DFT results

CH3CH2CH(ads) → CH3CH2C(ads) + H(ads) on NiSi(010) (Ni/Si termination, b < a < c) / r²SCAN+rVV10//rev-vdW-DF2 (remark: not checked against measurements) / reaction energy relative to isolated adsorbed species, without coadsorbate interactions 0.16 eV
OH-terminated amorphous HfO2 (6.7 OH nm⁻²), reaction ZrCp(NMe2)3 → Zr(C5H5)(NMe2)2* + NMe2* (ZrCp(NMe2)3 = (cyclopentadienyl)tris(dimethylamido)zirconium), 1.19 nm² of surface per supercell / ωB97M-V//r²SCAN+rVV10 (remark: not checked against measurements; one patch of a glass that a learned potential made) / adsorbed-product state energy with respect to the isolated reactants -0.51 eV
reaction Al(N(CH3)2)2(EtCp)* → Al(N(CH3)2)2* + (EtCp)* on Al/Co-terminated CoAl(110) / r²SCAN+rVV10//rev-vdW-DF2 (remark: this method puts whole depositions too far uphill; the slab's lower magnetic state isn't used) / reaction energy relative to isolated adsorbed species, without coadsorbate interactions 0.12 eV
Cl-transfer step from adsorbed AlCl2 to the Ru(0001) surface, AlCl2* → AlCl* + Cl* / optB88-vdW//rev-vdW-DF2 (remark: this method puts whole depositions too far uphill) / reaction energy relative to isolated adsorbed species, without coadsorbate interactions -0.39 eV
β-Si3N4(0001) with 6.0 NH2 and 6.0 NH per nm², reaction N-SiH(NMe2)2* + H → N-Si(NMe2)2* + H2 (hydrogen abstraction by a radical; following N-H* + SiH(NMe2)3 → N-SiH(NMe2)2* + HNMe2; the grafted Si is bonded to one NH of the surface), 1.50 nm² cell / HSE06-D3(BJ)//r²SCAN+rVV10 (remark: not checked against measurements) / reaction energy from separated reactants to separated products -0.42 eV / reaction energy at the most stable site found, from separated reactants to separated products -0.47 eV / reaction energy to the adsorbed product state, referenced to the separated reactants, before desorption -0.50 eV / desorption energy E_des (gaseous product) 0.08 eV
H-transfer step from adsorbed CH3NH to the Mo(111) surface, CH3NH* → CH3N* + H* / r²SCAN+rVV10//rev-vdW-DF2 (remark: not checked against measurements) / reaction energy relative to isolated adsorbed species, without coadsorbate interactions -0.32 eV
splitting of adsorbed TaNI4 into adsorbed TaNI3 and one iodine adatom on the nitrogen-terminated (10-11) plane of epsilon-phase TaN / rev-vdW-DF2 (remark: this method puts whole depositions too far uphill) / reaction energy relative to isolated adsorbed species, without coadsorbate interactions -1.30 eV
clean Pt(111), reaction Hf(MeCp)2Me2 → Hf(MeCp)2Me* + Me* (Hf(MeCp)2Me2 = dimethylbis(methylcyclopentadienyl)hafnium), 1.07 nm² of surface per supercell / RPBE//r²SCAN+rVV10 (remark: not checked against measurements; its electronic state is in doubt) / adsorbed-product state energy with respect to the isolated reactants 0.22 eV